Computed values

rock-salt AlN co-doped with 4.17 at.% In and 4.17 at.% Gd (cation basis), stress-free, one quasi-random Al44In2Gd2N48 cell
functional: r²SCAN
remark: the same calculation in r2SCAN+rVV10 missed its lab check
energy relative to the wurtzite phase: 432.0 meV per formula unit

zinc blende Zn0.67Mg0.33O with Ga on 4.17% of the cation sites and compensating vacancies on 2.08% of the cation sites, stress-free, one quasi-random Zn29Mg16Ga2O48 cell
functional: r²SCAN+rVV10
remark: not checked against measurements
energy relative to the wurtzite phase: 35.2 meV per formula unit